First-principles data

CCSD(T)//ωB97X-D3(BJ) predicts that the gas-phase dissociative ionization e⁻ + BCpMe2 → BCpMe + CH3⁺ + 2 e⁻ (remark: not checked against measurements) has a reaction threshold energy from thermochemistry at 0 K of 13.97 eV.
DD-r2SCAN gives a substitutional Sb atom neighboring a substitutional As atom in diamond cubic elemental silicon [Fd-3m] (total magnetic moment 1 μB for q = +1 and 0 μB for q = 0) (remark: it has rearranged away from the named sites; the pair isn't bound at some charges) an E(+1/0) - E_VBM of 0.87 eV and an E_CBM - E(+1/0) of 0.28 eV.